First-principles data

In₃Se₂Te₂ (space group C2/m) by r²SCAN+rVV10 → shear modulus of elasticity 24 GPa, tensile modulus 62 GPa
CuHg₈O₁₆Zn₇ (space group C2/m) by r²SCANh → formation energy -0.90 eV per atom
Cu₃S₈Ta₂Tl₃ (space group C2) by a fit to the RPA's screening (on r²SCAN's bands) → screening wavenumber 1.22 Å⁻¹
BRbS₂ (space group R-3c) by DFT-r2SCAN → formation energy -1.03 eV per atom
Ca₇O₃₂Sn₁₆Tc (space group Cm) by DFT-r2SCAN → maximum atomic magnetic moment μ_max 0.67 μB, net magnetization 0.01 T
CoSi₄ (space group I4/mmm), interstitial fluorine atom by DFT-r2SCAN → volume occupied by a single inserted F atom 10.0 Å3, total magnetic moment of the cell with one extra F atom relative to the pristine cell 0.00 μB
HfNZr (111) (space group Pmn2₁) by DFT-r2SCAN → specific surface energy 2.12 J m-2
Ge₂NiPt (space group P2₁/m) by DFT-r2SCAN → hydrogen adsorption energy calculated with the r²SCAN functional -0.343 eV
ordered CaTe₀.₂₅S₀.₇₅ (space group I4/mmm) by DFT-HSE06 → calculated energy gap 3.01 eV
spinel cobalt rhodium oxide by DFT-HSE06 → calculated smallest direct gap 2.74 eV, crystallographic density D_x 7.12 g/cm3, energy above the convex hull of competing phases -93 meV/atom
Cu2BeGeSe4 (space group I-42m) by DFT-r2SCAN → crystallographic density D_x 5.37 g/cm3, energy above the convex hull of competing phases 36 meV/atom, atomisation energy per atom 3.63 eV per atom
vulcanite cupric telluride (space group Pmmn) by r²SCAN+rVV10 → degree of elongation of the equilibrium particle shape 1.74, flatness of the equilibrium crystal shape 2.19, percentage area of the main crystallographic form in the equilibrium habit 50 %, average surface energy of the equilibrium crystal shape 0.34 J m-2, nanoparticle formation energy (size 5 nm) 0.006 eV per atom, Wadell sphericity of the Wulff polyhedron 0.76
Pb₂Sb₂Te₅ (space group P-3m1) by the study of doping limits (r²SCAN+rVV10, against HSE06's band edges) → p-type doping limit above the VBM -0.02 eV, n-type doping limit below the conduction band minimum 0.43 eV
Ga7Ti8AsF48 (space group P-1) by r²SCAN+U → shear modulus of elasticity 31 GPa, tensile modulus 69 GPa
LiSr₂Zn (space group Amm2) by RPA on RPBE's orbitals, for r²SCAN's lowest face → surface formation energy calculated within the random-phase approximation (RPA) 0.43 J m-2
HgK₂O₂ (space group I4/mmm) by DFT-r2SCAN → crystallographic density D_x 4.86 g/cm3, energy above the convex hull of competing phases -224 meV/atom, atomisation energy per atom 2.77 eV per atom